First-principles data

compound, space group, system, method, remark, result, experimental value
HfGeO4, P-4m2, -, PBEsol, -, density 8.401 g cm⁻³; average nearest-neighbor distance ⟨d_NN⟩ 1.941 Å; a 3.419 Å; lattice parameter c 5.328 Å; ⟨d⟩ from the Ge site to its 4 NNs 1.915 Å, -
wurtzite AlN, P63mc, +2.4% shear strain between [0001] and [1-100], r2SCAN+D3(BJ)-ATM, -, lowest optical phonon frequency at Γ (imaginary shown as negative) 249.2 cm-1; mean clamped-ion dielectric constant 4.193, unstrained AlN (P63mc): electronic permittivity 4.6
V2O5, P-1, -, PBE+D3(BJ), -, maximum first-shell bond length around oxygen 2.010 Å, -
RbNaPtI6, F-43m, -, PBEsol, -, density 5.267 g cm⁻³; average nearest-neighbor distance ⟨d_NN⟩ 2.939 Å; a 11.03 Å; ⟨d⟩ from the Na site to its 12 NNs 3.902 Å, -
La3FeAl2O9, P-3m1, +1.8% shear strain between [1-100] and [11-20], PBE, -, average nearest-neighbor distance ⟨d_NN⟩ 2.065 Å; shortest Fe nearest-neighbour distance 1.984 Å; maximum first-shell bond length around iron 2.004 Å, -
hcp Os, -, "(0001) biaxial strain, ε_∥ = +2.25%, ε_⊥ = 0", r²SCAN, without LO-TO splitting, top zone-centre optical mode 208 cm-1, -
MoSiC2, P63mc, at 5 gigapascals, PW91, -, "near-Fermi-level density of states (DOS, window half-width ≈ 0.2 eV) 0.431 states/eV per atom", -
rorisite (CaFCl), P4/nmm, -, PET-MAD-S 1.6 (machine-learned potential), -, ΔE_f -3.54 eV/atom, -
Pb2ScSbO6, Imm2, -1.6% (100) biaxial strain, LDA, -, volume 13.0 Å³ per atom, -
Sn4CuAu3, P2/m, -, PBE, -, "near-Fermi-level density of states (DOS, window half-width ≈ 0.2 eV) 0.355 states/eV per atom", -
CuCaOSe, Cmcm, keeping the CaCuOS lattice, PBE, -, "near-Fermi-level density of states (DOS, window half-width ≈ 0.2 eV) 0.522 states/eV per atom", -
NdNaS2, R-3m, +0.5% (0001) biaxial strain, PET-OMat-S+D3(BJ) (machine-learned potential), -, volume 23.7 Å³ per atom, -